| Crystal | Symmetry | Case | Theory | Remark | Result |
|---|---|---|---|---|---|
| YRh$_4$Si$_2$ | P4$_2$/mnm, #136 | Al incorporated on the Si sublattice (AlSi), site fraction 1/8 | r2SCAN+SOC | doubtful: it includes the strain energy of another functional's geometry | energy of substitution 0.7 eV |
| Ag$_2$S$_3$(010) surface | Fdd2, #43 | 12.3 Å thick | HISS | - | computed lowest direct band-gap energy E$_{dir}$ 2.951 eV |
| Mg$_3$VO$_4$ | Cmmm, #65 | Ca incorporated on the Mg sublattice (Ca$_{Mg}$) (site 1 of 2), site fraction 1/12 | r²SCAN | - | total magnetic moment per cell 0.000 Bohr magnetons; largest local magnetic moment (spin contribution) 2.336 Bohr magnetons |
| InGa$_3$Al$_4$SbAs$_7$ | P1, #1 | - | r²SCAN | - | formation energy per atom -0.5 eV per atom |